{"compound": "freestanding (011)-oriented monoclinic Hf0.5Zr0.5O2 (P21/c) thin film with a thickness of 8 cation layers", "system": "Hf and Zr in alternate planes, with 1 HCl taken up on each face per 38 Å² cell", "method": "LDA on r2SCAN+rVV10 geometries", "remark": "not checked against measurements; sensitive to the arrangement of H", "absolute vacuum-level difference between the two surfaces [eV]": 0.09}